Simulation summary

Q: What does r2SCAN meta-GGA give for Si substituting for Co at the Σ9 (221)[1-10] symmetric tilt grain boundary in fluorite CoSi2 (replacing Co at a distance of 1.4 Å from the grain-boundary plane, 1.27 nm² per antisite atom) (remark: not checked against measurements)?
A: The bulk-to-segregation-site energy difference for the solute, substitutional in bulk CoSi2 as reference (negative = exothermic segregation) is 0.33 eV.